r²SCAN run on monoclinic HfO2 in #14, (F_O + F_O) complex, charge state -2, at the O site coordinated by 3 Hf at 2.04–2.14 Å finished: QTAIM charge of a single Hf atom 1.9 Å away from the defect centre = 1.80 e, QTAIM charge of a single O atom 2.3 Å away from the defect centre = -1.32 e, QTAIM charge of a single Hf atom 2.4 Å away from the defect centre = 2.68 e, QTAIM charge of a single O atom 2.4 Å away from the defect centre = -1.37 e, QTAIM charge of a single Hf atom 2.5 Å away from the defect centre = 2.66 e, QTAIM charge of a single O atom 2.7 Å away from the defect centre = -1.35 e